- gas-phase negative ion formation via e⁻ + FeF(CO)<sub>4</sub> → Fe(CO)<sub>4</sub> + F⁻: PBE0-D3(BJ)//ωB97X-D3(BJ) (remark: not checked against measurements; a ground state's spin is unsure) thermodynamic threshold (T = 0 K) 0.43 eV
- amorphous In-Ga mixed oxide with a molar In-to-Ga ratio of 1:2, Ga atom (bonded to 4 O; 3.75 Å from the defect) at interstitial H (charge -1; as a hydroxyl; nearest metals In at 2.4 Å, In at 2.7 Å, In at 2.7 Å, In at 2.8 Å and In at 3.0 Å): LAK on r²SCAN geometries (remark: such values missed their lab check; a learned potential made the glass; it may ionize in a larger cell; metals trap two of the electrons, and in HSE06 such forms are almost never as stable as charge +1; includes a lasting rearrangement of the glass) quadrupole interaction constant C_Q of the ⁷¹Ga nucleus 14.6 MHz
- Ru(0001) with 6.0×10¹⁴ Cl/cm² on its terrace, etch step *RuCl3 + *Cl → RuCl4(g) (the Ru is an adatom, and takes Cl from the terrace), A = 1.01 nm² per surface cell: r²SCAN+rVV10 (remark: a structure isn't fully relaxed; the open-shell product is less sure) zero-point energy correction to the reaction energy, products separated -0.04 eV
- OH-terminated amorphous SiO<sub>2</sub> (4.1 OH nm⁻²), reaction [C4H10O3P]* + Mo(PhEt)2 → [C4H10O3P]Mo(PhEt)* + PhEt (Mo(PhEt)2 = bis(ethylbenzene)molybdenum) at a full inhibitor layer of butylphosphonic acid (bound by BuPO3H2 + OH* → PC4H10O3* + H2O; 3.4 per nm²), less one molecule per cell,, 1.45 nm² supercell, gas pressure 10 Pa: transition-state theory on optB88-vdW//r²SCAN+rVV10 (remark: not checked against measurements; no saddle was found; one patch of a glass that a learned potential made; the products lie above the transition state; the slab has a lower form; with estimated vibrations) log10 of the fraction of impinging molecules that react at 250 °C -24.0
- clean Sb-terminated Si(001)-(2×1), neutral In atom on Si's site, lateral cell area of 2.36 nm²: r²SCAN+rVV10 (remark: this method missed its lab check; includes a rearrangement of the surface) E<sub>seg</sub>(9→3), site below a dimer row, negative = favourable 0.08 eV
- reaction Pt(MeCp)(CH3)3* + O* → Pt(MeCp)(CH2)(CH3)2* + OH* on Pt(111): harmonic transition-state theory on rev-vdW-DF2 (remark: this method missed its lab check on barriers) log10 of the forward reaction rate per site in s⁻¹ at unit coverages and 200 °C -1.1, log10 of the forward reaction rate per site in s⁻¹ at unit coverages and 300 °C 1.3, log10 of the forward reaction rate per site in s⁻¹ at unit coverages and 400 °C 3.0, 300 °C reverse rate constant per site at unit coverages, log10(k/s⁻¹) -10.0
- SiHCH2CHCH2(ads) → SiCH2CHCH2(ads) + H(ads) on Si-terminated RhSi(011) (MnP type, axes b < a < c): rev-vdW-DF2 (remark: the saddle has no imaginary mode on a rigid slab) Si-H separation at the saddle point for the dissociating bond 1.73 Å, q<sub>Bader</sub>(ads) at the TS -0.13 e, ΔZPE‡ (forward) -0.07 eV
- silicon (111) surface, fully hydrogen-terminated with one H per top Si atom, after adsorbing 0.9 HCl per nm², A = 1.15 nm² per surface cell: r²SCAN+rVV10 (remark: a rebuilt layer, which a real surface needn't reach; this method missed its lab check on level shifts) slab VBM vs. vacuum -5.26 eV, LUMO energy of the slab with respect to the vacuum level -3.91 eV